Computed values

tetragonal Cu5NiPt4 [P4/mmm]; vdW-DF-C09 (remark: doubtful: it includes the strain energy of another functional's geometry); enthalpy of formation -0.06 eV per atom
Ba2Zn2As2O [I4/mmm]; HSE06 (remark: doubtful: it includes the strain energy of another functional's geometry); enthalpy of formation -1.06 eV per atom
trigonal Sn2CuCo [P-3m1]; LDA (remark: doubtful: it includes the strain energy of another functional's geometry); enthalpy of formation -0.07 eV per atom
tetragonal Mo2TiGe2 [P4/mbm]; PET-MAD-S 1.6 (machine-learned potential); enthalpy of formation -0.22 eV per atom
orthorhombic PdTeSe [Pmn2_1]; PBEsol; enthalpy of formation -0.30 eV per atom
GeSeTe [P21/m]; PET-MAD-S 1.6 (machine-learned potential) (remark: doubtful: it includes the strain energy of another functional's geometry); enthalpy of formation -0.06 eV per atom
TaSi7C3Ge5 [R3m]; HSE06 (remark: doubtful: it includes the strain energy of another functional's geometry); enthalpy of formation 0.36 eV per atom
orthorhombic Bi3In3Cu [Fmm2]; PET-OMAD-S (machine-learned potential) (remark: doubtful: it relaxed to a cell whose proportions differ from the given one's by over 8%); enthalpy of formation 0.09 eV per atom
trigonal Ga5InP2Sb4 [P3m1]; SOGGA; enthalpy of formation -0.06 eV per atom
tetragonal ordered Mg0.5Cd0.5O [P4/mmm]; RPA@r2SCAN; enthalpy of formation -2.01 eV per atom
TaNbAsSb [Cm]; PET-MAD-S 1.6 (machine-learned potential); enthalpy of formation -0.38 eV per atom
monoclinic InAu [P2_1/m]; HSE06; enthalpy of formation -0.24 eV per atom [experiment: InAu (phase not stated): formation enthalpy = -10.8 kcal/mol (298.15 K)]
cubic TlRhRuTi [F-43m]; WC (remark: doubtful: it includes the strain energy of another functional's geometry); enthalpy of formation -0.27 eV per atom
RbInP [C2/m]; PBEsol; enthalpy of formation -0.38 eV per atom
monoclinic NbBiO4 [C2/c]; AM05 (remark: doubtful: it includes the strain energy of another functional's geometry); enthalpy of formation -2.09 eV per atom
rhombohedral IrInF6 [R-3]; PBEsol; enthalpy of formation -1.86 eV per atom